Simulation summary

crystal & space group & theory & ratio of POP to total scattering rate for holes in the pristine crystal at T = 600 K [%] & AMSET p-type PF_best/PF_worst at 600 K and the optimal doping for the best axis & AMSET best-axis power factor S²σ at optimal hole doping at 600 K [μW/(cm K²)] & σ (p = 10¹⁹ cm⁻³, 600 K, AMSET) [S/cm] & AMSET-calculated mobility at 600 K for a hole concentration of 10¹⁹ cm⁻³ [cm²/(V s)] \\
\hline
chalcopyrite BeGeP2 & - & AMSET without the carriers' screening of phonons (r2SCAN's bands fitted to HSE06's, with spin-orbit coupling) & 84 & 1.0 & 63.4 & 125 & 78 \\
chalcopyrite ZnSnAs2 & I-42d & AMSET without the carriers' screening of phonons (r2SCAN's bands fitted to HSE06's, with spin-orbit coupling) & 82 & 1.1 & 44.5 & 162 & 101 \\
rhombohedral In2O3 & - & AMSET without the carriers' screening of phonons (r2SCAN's bands fitted to HSE06's, with spin-orbit coupling) & 97 & 1.6 & 10.8 & 1 & 1 \\
zincblende BePo & F-43m, cubic & AMSET without the carriers' screening of phonons (r2SCAN's bands fitted to HSE06's, with spin-orbit coupling) & 78 & 1.0 & 25.4 & 197 & 123 \\
tetragonal Ga4Sb2SnTe & I-42m, tetragonal & AMSET without the carriers' screening of phonons (r2SCAN's bands fitted to HSE06's, with spin-orbit coupling) & 80 & 1.1 & 46.1 & 267 & 167 \\
orthorhombic Se2TeY2 & Immm, orthorhombic & AMSET without the carriers' screening of phonons (r2SCAN's bands fitted to HSE06's, with spin-orbit coupling) & 98 & 3.9 & 10.6 & 18 & 11 \\
hexagonal antiperovskite Ba3NSb & - & AMSET without the carriers' screening of phonons (r2SCAN's bands fitted to HSE06's, with spin-orbit coupling) & 99 & 1.5 & 4.4 & 32 & 20 \\
rhombohedral NbPd2ScSn2 & R3m, rhombohedral & AMSET without the carriers' screening of phonons (r2SCAN's bands fitted to HSE06's, with spin-orbit coupling) & 88 & 3.0 & 68.0 & 47 & 29 \\
tetragonal TlInTe2 & I4/mcm & AMSET without the carriers' screening of phonons (r2SCAN's bands fitted to HSE06's, with spin-orbit coupling) & 96 & 1.9 & 4.3 & 25 & 16 \\
monoclinic ordered AgInTe0.5S1.5 & C2, monoclinic & AMSET without the carriers' screening of phonons (r2SCAN's bands fitted to HSE06's, with spin-orbit coupling) & 91 & 1.1 & 6.3 & 9 & 6 \\
orthorhombic Ag2GeS3 & Cmc21, orthorhombic & AMSET without the carriers' screening of phonons (r2SCAN's bands fitted to HSE06's, with spin-orbit coupling) & 85 & 4.6 & 9.0 & 9 & 6 \\
rhombohedral Br3RhTe6 & R-3c, rhombohedral & AMSET without the carriers' screening of phonons (r2SCAN's bands fitted to HSE06's, with spin-orbit coupling) & 95 & 1.4 & 9.0 & 15 & 10 \\
PS2 & P21 & AMSET without the carriers' screening of phonons (r2SCAN's bands fitted to HSE06's, with spin-orbit coupling) & 93 & 3.5 & 5.2 & 6 & 4 \\
BaBi2O4 & C2/m & AMSET without the carriers' screening of phonons (r2SCAN's bands fitted to HSE06's, with spin-orbit coupling) & 99 & 18.4 & 8.3 & 1 & 1 \\
beta-GaS & P63/mmc & AMSET without the carriers' screening of phonons (r2SCAN's bands fitted to HSE06's, with spin-orbit coupling) & 85 & 4.7 & 14.6 & 27 & 17 \\
BaSiP2 & C2/c & AMSET without the carriers' screening of phonons (r2SCAN's bands fitted to HSE06's, with spin-orbit coupling) & 96 & 3.1 & 5.3 & 2 & 1 \\